orthorhombic Cr2O(PO4) in Pnma, temperature: 300, grain: 50 by Boltzmann equation in r²SCAN+U => mean width of the phonons, as a share of their frequency, at 300 K by the Boltzmann equation in r2SCAN+U 1.30 %, share of the lattice thermal conductivity that is tunnelling between modes at 300 K by the Boltzmann equation in r2SCAN+U 6.00 %
Sc3Pd2In3 in P-62m, (21-31) surface by r²SCAN => surface energy 1.32 J/m²
Cs2SnTe4 in Pnma by Boltzmann equation in r²SCAN+rVV10 => share of the lattice thermal conductivity that is tunnelling between modes at 300 K by the Boltzmann equation in r2SCAN 26.00 %, ratio of the best direction's lattice thermal conductivity to the worst's at 300 K by the Boltzmann equation in r2SCAN 1.56, lattice thermal conductivity in its worst direction at 300 K by the Boltzmann equation in r2SCAN 0.30 W/(m K), mean width of the phonons, as a share of their frequency, at 300 K by the Boltzmann equation in r2SCAN 3.40 %, mean lattice thermal conductivity in r2SCAN with dispersion forces at 300 K 0.39 W/(m K)
tetragonal silver orthosilicate (Ag4SiO4) in P42/n by PBEsol => bulk modulus 76 GPa
Ruddlesden-Popper Ba2ZrO4 in I4/mmm, wavelength: 193, thickness: 2000, diameter: 50, bias: 3, gap: HSE06, bands: semilocal, electron mobility: 16 by a device simulation on DFT inputs (remark: with an input set by hand) => mobility of electrons in the photodiode 16.0 cm²/(V s)
monoclinic palladium gallium selenide (Pd2GaSe) in P21/m, NM calculation by r²SCAN => density 8.67 g/cm³, cohesive energy 3.81 eV/atom, states at Fermi level 0.508 per eV per atom
cubic aluminum phosphide by DD-RSH-CAM => calculated band gap 2.50 eV; vs expt.: band gap 2.45 eV (300 K)
orthorhombic yttrium gold silicide (Y2AuSi3) in Fmmm by r²SCAN => density 6.41 g/cm³, energy above competing phases -25 meV/atom, cohesive energy 5.12 eV/atom, states at Fermi level 0.32 per eV per atom
Mg2Ga2S5 in P-3m1 by r²SCAN+rVV10 => free path beyond which half of the heat is carried at 300 K by the Boltzmann equation in r2SCAN 42.7 nm, share of the heat-carrying phonons' scattering that is by four-phonon collisions at 300 K by the Boltzmann equation in r2SCAN 7.0 %
Ag2SnTe2S in Cmc21 by r²SCAN+rVV10 => greatest mass of either carrier in any direction 1.50 mₑ
defect chalcopyrite cadmium thiogallate in I-4 by r²SCAN => calculated band gap 2.73 eV; vs expt.: band gap 3.44 eV (defect chalcopyrite, 298 K)
cubic iron orthogermanate (Fe2GeO4) in Fd-3m by r²SCAN+U, with PBEsol+U's ε∞ => highest vibration at Γ, with the longitudinal shift 743 cm⁻¹, width of negative permittivity between 770 and 1250 cm⁻¹ 0 cm⁻¹